{"compound": "Cs₄BiCu₆SbF₂₂", "space_group": "Pm", "method": "r2SCAN+U", "enthalpy of formation [eV/atom]": -2.33}
{"compound": "Co₈Al", "space_group": "I4/mmm", "method": "DFT-r2SCAN", "enthalpy of formation [eV/atom]": -0.07}
{"compound": "YAu₃O₆", "space_group": "P2₁/c", "method": "DFT-r2SCAN", "enthalpy of formation [eV/atom]": -1.18}
{"compound": "W6Ge", "space_group": "C2/m", "method": "DFT-r2SCAN", "enthalpy of formation [eV/atom]": 0.14}
{"compound": "MnScN₂", "space_group": "P-4b2", "method": "DFT-r2SCAN", "enthalpy of formation [eV/atom]": -1.37}
{"compound": "CsMn₂SbBr₂", "space_group": "P222", "method": "r2SCAN+rVV10", "enthalpy of formation [eV/atom]": -1.02}
{"compound": "Ti4Mo", "space_group": "Fmmm", "method": "DFT-r2SCAN", "enthalpy of formation [eV/atom]": 0.04}
{"compound": "layered perovskite Sr₂RuO₄", "method": "DFT-r2SCAN", "enthalpy of formation [eV/atom]": -2.35}